Simulation summary

formula  symmetry  case  theory  result
HfRu3Ga2  No. 164  (10-10) slab, top layer half a layer of HfRu, then RuGa  r²SCAN  outer atoms move out from slab middle (Hf) -0.14 Å; outer atoms move out from slab middle (Ru) -0.33 Å
Lu2Cu2O5  No. 33  (110) slab, top layer CuO, then half a layer of Lu, O and Lu  r²SCAN  surface energy 1.21 J/m2